DFT results

## B2 TiCu in Pm-3m, input structure in space group P4/mmm
EAM (force field) results
total energy with respect to the CuPt structure type: -74.54 meV atom⁻¹

## HfNb in Pm-3m
PET-OMat-S (machine-learned potential) results
total energy with respect to the CuPt structure type: -80.66 meV atom⁻¹

## hexagonal HfZr in P-6m2
PET-OMat-S (machine-learned potential) results
total energy with respect to the CuPt structure type: -57.27 meV atom⁻¹

## cubic NiCu in Pm-3m
GGA-PBE results
remark: doubtful: it includes the strain energy of another functional's geometry
total energy with respect to the CuPt structure type: 74.98 meV atom⁻¹